compound  symmetry  system  functional  result
I₃Ru  P6₃/mcm  sheared by +3% between the [0001] and [11̄00] axes  LDA  electronic DOS in a window of about ±0.2 eV centered on the Fermi energy 0.889 states/eV per atom; energy difference ΔE with respect to the unstrained lattice 0.515 meV/atom; shear stress τ 0.199 GPa
AlFe₅Si₄  P4/mmm  -  OFR2  electronic DOS in a window of about ±0.2 eV centered on the Fermi energy 0.289 states/eV per atom